First-principles data

Crystal & System & Theory & Remark & Result \\
\hline
(101) surface of α-cristobalite SiO2 with a single-silanol density of 4.9 nm⁻² & C atom (in C6H20HfN3O3Sn; bonded to 3 H and N; one of 6 alike) of the adsorbed product of the step Hf-O-H* + Sn(NMe2)4 → Hf-O-Sn(NMe2)3* + HNMe2 (earlier: HfCl4 binds at O-H and loses Cl as HCl, then H2O replaces the grafted group's Cl with OH, releasing HCl (three times)), coverage 0.61 per nm² & PBEsol ΔSCF on r2SCAN+rVV10 geometries & its lab check passed, but had no case like this; the product may have lower forms & C 1s BE (vs. E_vac of the adsorbate-free surface, one-point calibration to experiment) 291.37 eV \\
hydroxylated (-111) face of monoclinic-phase HfO2 bearing 2.3 terminal and 2.3 bridging OH groups per square nanometer & C atom (in C4H12NSi; bonded to 3 H and Si; one of 2 alike) of the adsorbed product of the step O-H* + SiMe2(NMe2)2 → O-SiMe2(NMe2)* + HNMe2, coverage 0.76 per nm² & HSE06 ΔSCF on r2SCAN+rVV10 geometries & its lab check passed, but had no case like this; the product may have lower forms & C 1s BE (vs. E_vac of the adsorbate-free surface, one-point calibration to experiment) 289.38 eV \\
bare Mo(110) & C atom (bonded to H, 2 C and Ru; one of 3 alike) of intact adsorbed (2,4-dimethylpentadienyl)(ethylcyclopentadienyl)ruthenium, coverage 0.89 per nm² & r2SCAN ΔSCF on r2SCAN+rVV10 geometries & its lab check passed, but had no case like this; partly dissociated, with a bond stretched by over 18% & binding energy of the C 1s photoemission line (zero at the Fermi level, calibrated using one measured line) 284.20 eV \\
clean (111) surface of iridium & C atom (bonded to 3 H and Al) of intact adsorbed AlMe2Cl, coverage 0.98 per nm² & RPBE ΔSCF on r2SCAN+rVV10 geometries & its lab check passed, but had no case like this; partly dissociated, with a bond stretched by over 18% & binding energy of the C 1s photoemission line (zero at the Fermi level, calibrated using one measured line) 282.98 eV \\
bare α-Al2O3 (0001) substrate & C atom (bonded to 3 C and Ru; one of 2 alike) of intact adsorbed Ru(EtCp)2, coverage 0.73 per nm² & PBEsol ΔSCF on r2SCAN+rVV10 geometries & its lab check passed, but had no case like this & C 1s BE (vs. E_vac of the adsorbate-free surface, one-point calibration to experiment) 290.49 eV \\
bare Si(100), with buckled dimers (p(2×2)) & C atom (bonded to 2 H, C and S) of intact adsorbed EtSH, coverage 0.85 per nm² & HSE06 ΔSCF on r2SCAN+rVV10 geometries & its lab check passed, but had no case like this; at best metastable, as a reacted form is lower; less sure, as electrons probably drifted into a level that the hole pulls down & C 1s BE (vs. E_vac of the adsorbate-free surface, one-point calibration to experiment) 290.82 eV \\
bare Co(0001) & C atom (in C2H6Si; bonded to 3 H and Si; one of 2 alike) of the adsorbed product of the step SiMe3* → SiMe2* + Me* (earlier: SiMe3(NMe2) dissociates at its bond to NMe2), coverage 1.19 per nm² & RPBE ΔSCF on r2SCAN+rVV10 geometries & its lab check passed, but had no case like this; the product may have lower forms & binding energy of the C 1s photoemission line (zero at the Fermi level, calibrated using one measured line) 283.84 eV \\
bare Ru(0001) & C atom (in C12H10Mo; bonded to H, 2 C and Mo; one of 7 alike) of reacted Mo(C6H6)2 (split into C12H10Mo (on Ru) and 2 × H (on Ru)), coverage 0.99 per nm² & PBEsol ΔSCF on r2SCAN+rVV10 geometries & its lab check passed, but had no case like this; other products may be lower & binding energy of the C 1s photoemission line (zero at the Fermi level, calibrated using one measured line) 284.78 eV \\
Si-terminated bare CoSi2(111) surface (outermost trilayer Si-Co-Si) & C atom (in C2H3O; bonded to 3 H and C) of reacted acetic acid (split into C2H3O (on Co and Si) and OH (on Si)), coverage 0.91 per nm² & PBEsol ΔSCF on r2SCAN+rVV10 geometries & its lab check passed, but had no case like this; other products may be lower & binding energy of the C 1s photoemission line (zero at the Fermi level, calibrated using one measured line) 284.40 eV \\
hydroxylated h-La2O3(0001) with 10.0 OH nm⁻² & C atom (in CH3O3S; bonded to 3 H and S) of the adsorbed product of the step OH* + MeSO3H → O3SMe* + H2O, coverage 0.83 per nm² & PBEsol ΔSCF on r2SCAN+rVV10 geometries & its lab check passed, but had no case like this; one of several forms of this termination; the surface is metastable, as it has a lower form; the product may have lower forms; a little less sure, as it converged slowly & C 1s BE (vs. E_vac of the adsorbate-free surface, one-point calibration to experiment) 290.14 eV \\
clean (110)-oriented RuAl surface & C atom (in C4H9S; bonded to 3 H and C) of reacted BuSH (split into C4H9S (on Ru) and H (on Ru)), coverage 1.00 per nm² & PBEsol ΔSCF on r2SCAN+rVV10 geometries & its lab check passed, but had no case like this; other products may be lower & binding energy of the C 1s photoemission line (zero at the Fermi level, calibrated using one measured line) 284.59 eV \\
clean (110) surface of tantalum & C atom (in C2H5O; bonded to 2 H, O and C) of reacted EtOH (split into C2H5O (on Ta) and H (on Ta)), coverage 0.81 per nm² & RPBE ΔSCF on r2SCAN+rVV10 geometries & other products may be lower & binding energy of the C 1s photoemission line (zero at the Fermi level, calibrated using one measured line) 286.30 eV \\
clean (110) surface of tungsten & C atom (bonded to 2 H and 2 C) of intact adsorbed EtCOOH, coverage 0.88 per nm² & PBEsol ΔSCF on r2SCAN+rVV10 geometries & its lab check passed, but had no case like this & binding energy of the C 1s photoemission line (zero at the Fermi level, calibrated using one measured line) 285.03 eV \\